Calculated properties

When NbP2Ta (space group P3m1) is calculated with r²SCAN, the density of states within about 0.4 eV of the Fermi level is 0.454 states/eV per atom.
When MoW (space group R-3m) (under 3 GPa) is calculated with GGA-PBEsol, the volume is 15.8 Å³ per atom.
When rock-salt PbSe ((001) biaxial strain, ε_∥ = +1.6%, ε_⊥ = 0) is calculated with HSE06, the theoretical band gap is 0.98 eV. Experimentally, unstrained PbSe (Fm-3m) has a band gap of 0.27 eV (approximate).
When spinel Hf3N4 is calculated with GGA-PBE, the mean electron effective mass is 0.27 electron masses.
We ran PBE+D3(BJ) on Hf2SSe5Zr (space group P3m1) (biaxial ε_∥ = -0.8%, (0001) plane) (remark: without LO-TO splitting) and found that its highest zone-center phonon frequency is 319 cm⁻¹.
We ran PET-OMAD-S (machine-learned potential) on Al2AsInN2 (space group I-4m2) and found that its lowest optical phonon at the zone centre (negative if imaginary) is 116.8 cm⁻¹.
We ran GGA-PBE on O8Ti3Zr (space group C2/m) (under 6 GPa) (remark: doubtful) and found that its mean electron effective mass is 0.85 electron masses.
We ran HSE06@PBE on a sheet of HfZr2S6 (+3% uniaxial strain in its plane, at right angles to a shortest lattice vector, other dimensions held) and found that its theoretical band gap is 2.19 eV.
We ran HSE06@PBE on Mg3SeTe2 (space group Imm2) (biaxial ε_∥ = +1.5%, (010) plane) and found that its theoretical band gap is 2.88 eV.
When AlMgY (space group P-62m) is calculated with GGA-PBE, the theoretical band gap is 0.00 eV.
When BiCa4Sn (space group P4mm) is calculated with r²SCAN, the volume is 33.4 Å³ per atom.
We ran GGA-PBEsol on AlMg (space group R-3m) and found that its volume is 19.1 Å³ per atom.